Calculated properties

crystal  symmetry  functional  remark  formation enthalpy [eV atom⁻¹]
trigonal NbTaInC  P3̄m1  LDA  doubtful: it includes the strain energy of another functional's geometry  -0.50
La2Ni2SnSiAs2  P4mm  AM05  -  -0.83
hexagonal NbNi₇  P6̄m2  LDA  -  -0.14
rhombohedral GaTlF₆  R3̄  HSE06  doubtful: it includes the strain energy of another functional's geometry  -2.31
orthorhombic In₂B₂As₃Bi  Fmm2  PBEsol  -  0.30
tetragonal Fe₃GaAl₂  P4/mmm  MS-PBEl  doubtful: it includes the strain energy of another functional's geometry  -0.21
ScTiPd6  P4/mmm  HSE06  doubtful: it includes the strain energy of another functional's geometry  -0.92
trigonal Sn₆Ge₅Si₅  P3m1  r2SCAN  -  0.12